Simulation summary

MgAgCu2 [#139] by DFT (PBEsol) => calculated band gap Eg 0.00 eV
MgPd2Ag6 [#12], (100) face, film 11.5 angstroms in thickness by SOGGA (remark: doubtful: it includes the strain energy of another functional's geometry) => E_surf 1.34 J/m^2
SrMg4 [#87], (001) face, film 10.6 angstroms in thickness by DFT (PBEsol) => E_surf 0.61 J/m^2
InGa3Se4 [#8], ultrathin sheet, 1 monolayer by HSE06+D3 => calculated band gap Eg 2.65 eV
Pd2Al [#62], (100) face, film 5.4 angstroms in thickness by DFT (PBEsol) => E_vac − EF 4.49 eV
Sr2Ag3AlSn4 [#115], V_Ag^× (5-fold site), 30-site supercell by DFT (PBEsol) => density of states within about 0.4 eV of the Fermi energy 0.318 states/eV per atom
CaRh2GaSi [I4mm] by DFT (PBEsol) => elastic modulus C33 166.3 GPa, elastic modulus C44 54.85 GPa, VRH Poisson's ratio 0.288, speed of sound (longitudinal, polycrystalline) 5.373 km/s, transverse wave speed cT in a polycrystalline solid 2.934 km/s, Debye temperature from elastic constants 378.4 K
KTiPSe5 [#2], P_Se^× (site 4 of 4), 32-site supercell by HSE06 hybrid DFT => calculated largest gap near EF 1.323 eV, calculated energy of the lowest unoccupied state relative to the highest occupied state 1.323 eV, total magnetic moment per cell 1 μ_B, largest single-site spin moment (m_max) 0.344 μ_B
TiAl3-type TaPd3, Fe_Pd (site 1 of 2), substitution level 1/27 by HSE06 hybrid DFT (remark: doubtful) => energy of substitution 0.97 eV
KHS (potassium bisulfide) [#160], Na_K, substitution level 1/12 by r2SCAN meta-GGA => energy of substitution 0.47 eV
BaCoTe2O8 [#12] by PET-OMat-S (machine-learned potential) (remark: without LO-TO splitting) => highest optical phonon frequency at Γ 785 cm-1
Y2AuZn [#225] by OFR2 => density of states within about 0.2 eV of the Fermi energy 0.660 states/eV per atom
Gd2S3-type scandium(III) oxide, (100) face, film 8.4 angstroms in thickness by r2SCAN meta-GGA => electron affinity 3.50 eV
Sc5InN6 [#10], Mg_Sc (site 3 of 3), substitution level 1/10 by DFT-LDA (remark: doubtful: it includes the strain energy of another functional's geometry) => energy of substitution 3.74 eV
LaYCd6 [#123] by vdW-DF-cx => density of states within about 0.4 eV of the Fermi energy 0.392 states/eV per atom
Cd4HgZnS6 [P3m1], neutral Cd vacancy (site 4 of 4), 36-atom cell, from the pure elements by r2SCAN meta-GGA => defect formation energy 4.29 eV